Computed values

orthorhombic YBi3 (space group No. 25) / r²SCAN+rVV10 / mean Y Bader volume: 18.5 Å3 / mean Bi Bader volume: 37.6 Å3
orthorhombic Rb2Pd(NO2)2Cl2 (space group No. 64) / hybrid DFT (HSE06) / calculated E_gap: 3.21 eV